Computed values

- bixbyite In2O3 in Ia-3, vanadium (V, which isn't a vacancy) on In's site, charge 0, spin 1, on the In site with 6 O at a mean 2.19 Å, about C2 symmetry, nucleus: In with 6 O at 2.16 to 2.21 Å, 3.34 Å from the atom with the most spin, mean of 2 alike: HSE quadrupole coupling eQVzz/h of ¹¹⁵In 166 MHz, field-gradient asymmetry η 0.23, net spin on the atom (in its Voronoi cell) 0.004 electrons, net s spin on the atom (in its PAW sphere) 0.004 electrons, net p spin on the atom (in its PAW sphere) 0.001 electrons